Calculated properties

compound & space group & case & theory & remark & computed band gap E$_g$ [eV] & measured \\
\hline
Ba$_3$Al$_2$Si$_2$ & #71 & (100) in-plane biaxial strain of +3% & GGA-PBEsol & - & 0.00 & - \\
Al$_4$TeSe$_2$S & - & sheet, isotropic in-plane strain of +6% & PBE+D3(BJ) & - & 1.38 & - \\
VNF & #65 & - & HSE & not the ground state & 0.00 & - \\
alpha-Ti & P63/mmc & at 8 GPa & r²SCAN & - & 0.00 & Ti (P63/mmc) at ambient pressure: band gap = 0 eV (a metal, no gap) \\
Pb$_2$GeGa$_5$ & #156 & - & BLYP & - & 0.00 & - \\
HfS2O6 & Pa-3 & - & TPSS & - & 4.17 & - \\
10H-SiC & #156 & (0001) in-plane biaxial strain of +2.4% & r²SCAN & - & 2.23 & unstrained SiC (6H): band gap = 3.02 eV (at low temperature) \\
t-Se & - & - & PBE+D3(BJ) & doubtful: it relaxed to a cell whose proportions differ from the given one's by over 8% & 0.47 & band gap = 1.8 eV (0 K) \\